Measurements on unstrained Cu2 Hg1 Se4 Si1 (wurtz-stannite, Pmn21) find a density of 6.248 g/cm³ (300 K, X-ray). With HSE06, we obtain for tetragonal Cu2 Hg1 Se4 Si1 (space group I-42m) (-3% isotropic strain within the (001) plane) a unit-cell parameter a of 5.579 angstrom, a length of lattice vector c of 11.45 angstrom, a crystal density of 6.262 g/cc, a mean nearest-neighbour distance of 2.366 angstrom, a minimum distance from Se to its nearest neighbors of 2.289 angstrom and a longest center-to-vertex distance in the Se coordination polyhedron of 2.640 angstrom.
Calculations on rhombohedral Ca2 Pt3 Zn1 (space group R-3m) with GGA-PBEsol yield a cell volume per atom of 18 Å^3/atom.
With r²SCAN, we obtain for MgGe2O5 (space group Cmcm) a lowest zone-centre optic mode frequency (negative when imaginary) of 119.7 cm-1.
With GGA-PBEsol, we obtain for MgCdH2O2F2 (space group Pm) a Debye temperature from elastic constants of 435.7 K.